DFT results

AlEt3 adsorbed on bare Ge(100), with buckled dimers (p(2×2)), molecular adsorption, coverage 0.78 nm⁻²
functional: r2SCAN+rVV10
remark: at best metastable, as a reacted form is lower in r2SCAN+rVV10
closest bonding distance of adsorbate Al to surface Ge: 2.62 Å
largest Al-C bond length change, adsorbed minus free molecule: 0.053 Å
largest C-H bond length change, adsorbed minus free molecule: 0.050 Å
largest Δr(C–C) upon adsorption: -0.032 Å